Computed values

When MgAu₃In [Cm, #8] is calculated with DFT (r2SCAN), the electronic density of states at the Fermi level N(EF) is 0.23 per eV per atom.

When Hf₂GaAl₅ [Pbam, #55] is calculated with DFT (r2SCAN), the electronic density of states at the Fermi level N(EF) is 0.40 per eV per atom.

We ran DFT (r2SCAN) on Sc₂Ru₃Ga₂ [C2/m, #12] and found that its electronic density of states at the Fermi level N(EF) is 0.26 per eV per atom.

When YCo₂GeP [I4mm, #107] is calculated with DFT (r2SCAN), the electronic density of states at the Fermi level N(EF) is 0.43 per eV per atom.

When Ca₂PdP₃ [P2₁/c, #14] is calculated with DFT (r2SCAN), the electronic density of states at the Fermi level N(EF) is 0.36 per eV per atom.

We ran DFT (r2SCAN) on Ta₄Nb₃Fe [P4/mmm, #123] and found that its electronic density of states at the Fermi level N(EF) is 1.05 per eV per atom.

When HgIn₂Te₂ [P2₁/m, #11] is calculated with r²SCAN+rVV10, the electronic density of states at the Fermi level N(EF) is 0.35 per eV per atom.

We ran DFT (r2SCAN) on FrLiAmO₃ [Cmcm, #63] and found that its electronic density of states at the Fermi level N(EF) is 0.26 per eV per atom.

We ran DFT (r2SCAN) on Hf3Ni7Si4 [C2/m] and found that its electronic density of states at the Fermi level N(EF) is 0.62 per eV per atom.

When Ti3NbSb [P-1] is calculated with DFT (r2SCAN), the electronic density of states at the Fermi level N(EF) is 0.70 per eV per atom.

We ran DFT (r2SCAN) on Ti4SbAsN2 [P-6m2] and found that its electronic density of states at the Fermi level N(EF) is 0.51 per eV per atom.

We ran DFT (r2SCAN) on Y5AgSi2 [I4/mcm] and found that its electronic density of states at the Fermi level N(EF) is 0.61 per eV per atom.

When HfZr₃ [Pmm2, #25] is calculated with DFT (r2SCAN), the electronic density of states at the Fermi level N(EF) is 0.71 per eV per atom.

When MgZr2Co3 [P4/mmm] is calculated with DFT (r2SCAN), the electronic density of states at the Fermi level N(EF) is 0.38 per eV per atom.

When ScNiRhPt [Pmmm] is calculated with DFT (r2SCAN), the electronic density of states at the Fermi level N(EF) is 0.64 per eV per atom.

We ran DFT (r2SCAN) on La2Co2Cu [Immm] and found that its electronic density of states at the Fermi level N(EF) is 0.50 per eV per atom.

We ran DFT (r2SCAN) on Ti₃ZnAl₂ [Cmmm, #65] and found that its electronic density of states at the Fermi level N(EF) is 0.32 per eV per atom.

When B19 WIr [Pmma, #51] is calculated with DFT (r2SCAN), the electronic density of states at the Fermi level N(EF) is 0.59 per eV per atom.

We ran DFT (r2SCAN) on LaCo₂Al₅ [Immm, #71] and found that its electronic density of states at the Fermi level N(EF) is 0.53 per eV per atom.

We ran DFT (r2SCAN) on Mn₅Co₆Ru [Cmmm, #65] and found that its electronic density of states at the Fermi level N(EF) is 0.69 per eV per atom.

We ran r²SCAN+rVV10 on Pu2SbTe [P4/mmm] and found that its electronic density of states at the Fermi level N(EF) is 1.46 per eV per atom.

We ran DFT (r2SCAN) on Lu₃Ru [Pnma, #62] and found that its electronic density of states at the Fermi level N(EF) is 0.53 per eV per atom.

When Hf4O [R-3] is calculated with DFT (r2SCAN), the electronic density of states at the Fermi level N(EF) is 0.23 per eV per atom.

When La3Ir2Ga3 [Cmcm] is calculated with DFT (r2SCAN), the electronic density of states at the Fermi level N(EF) is 0.72 per eV per atom.